Calculations on CsKOsO4 (space group No. 82) with MACE-MPA-0 (machine-learned potential) yield a formation energy of -1.53 eV/atom.

With PBEsol, we obtain for UPdSb2 (space group No. 129) a formation energy of -0.40 eV/atom.

Calculations on C10H8Br2Cl2Sb2Pt (space group No. 2) with rev-vdW-DF2 (remark: doubtful: it includes the strain energy of another functional's geometry) yield a formation energy of 0.08 eV/atom.

With MS1, we obtain for RuPtNi3Al5 (space group No. 99) a formation energy of -0.80 eV/atom.

Calculations on Lu4AuCu2Ga (space group No. 166) with vdW-DF (remark: doubtful: it includes the strain energy of another functional's geometry) yield a formation energy of -0.48 eV/atom.

Calculations on CaAgCl6 (space group No. 166) with r2SCAN yield a formation energy of -1.09 eV/atom.

Calculations on VCoGe (space group No. 62) with PBEsol yield a formation energy of -0.38 eV/atom.

Calculations on Au2CdGeSe3Te (space group No. 8) with SOGGA yield a formation energy of -0.10 eV/atom.